Calculated properties

crystal & system & functional & remark & result \\
\hline
freestanding (011)-oriented ZrO$_{2}$ thin film 8 cation layers thick, cut from the ferroelectric orthorhombic Pca2_1 phase & polar axis along c, 4 H$_{2}$O adsorbed on each surface per 38 Å² cell & r2SCAN+rVV10 & the same calculation in HSE06 missed its lab check; some molecules are loosely bound and turn easily; sensitive to the arrangement of H; the k-mesh can miss a band edge & ionisation energy (from the bulk band edge, polarization's positive face) 5.85 eV; ionisation energy (from the bulk band edge, polarization's negative face) 6.72 eV \\
free-standing (101) slab of monoclinic (P21/c) Hf$_{0.5}$Zr$_{0.5}$O$_{2}$ with 7 cation layers & alternating Hf/Zr atomic layers, clean surfaces & one-shot HSE06 on r2SCAN+rVV10 orbitals and geometries & not checked against measurements; the k-mesh can miss a band edge & ionisation energy (mean of both faces) 7.19 eV; electron affinity (mean of both faces) 1.48 eV; computed band gap (counting any surface states) 5.71 eV \\